First-principles data

| crystal | symmetry | system | functional | remark | result | lab value |
|---|---|---|---|---|---|---|
| Re5Fe3 | Cmmm | - | LDA | - | lowest optical phonon at the zone centre (negative if imaginary) 85.79 cm⁻¹ | - |
| Cs2Li2RhO4 | Immm | - | r2SCAN | - | net moment 0.11 μB per atom | - |
| Li7TaO6 | R3 | under biaxial strain of +1% in the (10-10) plane | GLLB-SC | doubtful | mean electron mass 3.78 electron masses | - |
| SnCdSSe | P2/m | lattice parameters set to SnGeSSe values | LAK | - | theoretical band gap 0.22 eV | - |
| Sn5Se6 | R-3m | under biaxial strain of +1% in the (0001) plane | r²SCAN+rVV10 | - | lattice constant a 4.149 Å; lattice constant c 59.43 Å; density 6.001 g/cm³; mean distance to the nearest neighbour 2.842 Å; shortest distance from Sn to its first shell of neighbours 2.777 Å; longest distance from Sn to its first shell of neighbours 3.175 Å | - |
| Ti7Ru | I4/mmm | - | r2SCAN | - | energy of formation -0.12 eV per atom | - |
| ScSbSe3 | P21/m | -0.8% biaxial strain in the (001) plane | LAK | - | hole mass (harmonic mean over directions) 0.636 m_e | - |
| ScB6As7 | R3 | on the lattice of AlB6As7 | r2SCAN | - | shear modulus (Hill average) 50.33 GPa; Young's modulus (Hill average) 133.9 GPa; elastic constant C11 188.1 GPa; elastic constant C12 87.48 GPa; elastic constant C13 96.01 GPa | - |
| ZrSSe | Pmn21 | - | r²SCAN+D3(BJ) | - | bulk modulus 35 GPa | - |
| IrMn8 | I4/mmm | - | HSEsol | not the ground state; doubtful | theoretical band gap 0.00 eV | - |
| CoNi3 | Pmmn | - | LDA | - | density of states within about 0.2 eV of the Fermi level 1.362 states/eV per atom; spin polarisation near the Fermi level -76.53 %; largest spin moment on one atom 1.668 μB | CoNi3 (Fm-3m): ordered moment 1.9 μB (for Co, neutron diffraction) |
| Zr3Fe2Rh | P4/mmm | - | SevenNet-l3i5 (machine-learned potential) | - | elastic constant C44 0.90 GPa; Poisson's ratio (Hill average) 0.466 | - |
| Pd7Cu | Fm-3m | - | PBEsol+DMFT | - | largest lasting moment of a d shell in the paramagnet 0.117 μB; largest instantaneous moment of a d shell 0.709 μB; mass enhancement of the quasiparticles 1.204 | - |
| Ni2Pd4Cu3In3 | P3m1 | - | SevenNet-l3i5 (machine-learned potential) | - | elastic constant C11 170.2 GPa; elastic constant C12 119.0 GPa; elastic constant C13 93.97 GPa; elastic constant C33 214.8 GPa; elastic constant C44 7.22 GPa | - |
| NiAu2 | Cmcm | - | TM | - | energy relative to the I4/mmm order 31.86 meV/atom | - |
| ErNiSb | F-43m | lattice parameters set to ErNiBi values | LDA | - | net moment 0.92 μB per atom | - |